crystal, theory, remark, result
"melt-quenched amorphous HfScAlON (27.1 at.% Hf, 11.3 at.% Sc, 2 at.% Al, 29.7 at.% O and 29.7 at.% N)", r2SCAN+rVV10, a learned potential made the glass, density 8.11 g/cm³
melt-quenched amorphous Si-Te-O (cation ratio Si:Te = 30:70), r2SCAN+rVV10, a learned potential made the glass, density 4.76 g/cm³
"melt-quenched amorphous Se-As-In (25 at.% As and 5 at.% In, balance Se)", r2SCAN+rVV10, a learned potential made the glass, density 4.535 g/cm³; Young modulus 16.916 GPa; average coordination number 2.410; average bond length 2.452 angstrom; E_form -0.064 eV atom⁻¹
"melt-quenched amorphous BSiON (20.4 at.% B, 19.6 at.% Si, 40.2 at.% O and 19.8 at.% N)", r2SCAN+rVV10, a learned potential made the glass, density 2.215 g/cm³; Young modulus 75.460 GPa; mean coordination of the cations 3.436; average bond length 1.553 angstrom; E_form -2.080 eV atom⁻¹
melt-quenched amorphous GeSe9, r2SCAN+rVV10, a learned potential made the glass, density 4.217 g/cm³; Young modulus 12.202 GPa; average coordination number 2.200; average bond length 2.368 angstrom; E_form 0.000 eV atom⁻¹
melt-quenched amorphous Ta-Nb-O (cation ratio Ta:Nb = 56:44), r2SCAN+rVV10, a learned potential made the glass, density 5.855 g/cm³; Young modulus 78.641 GPa; mean coordination of the cations 5.548; average bond length 1.958 angstrom; E_form -2.942 eV atom⁻¹
amorphous Fe67P18Si10B5, r2SCAN meta-GGA, a learned potential made the glass, density 6.67 g/cm³
amorphous Zr29La28Mg28W15, r2SCAN meta-GGA, a learned potential made the glass, density 6.333 g/cm³; average coordination number 12.157; average bond length 3.326 angstrom; E_form 0.193 eV atom⁻¹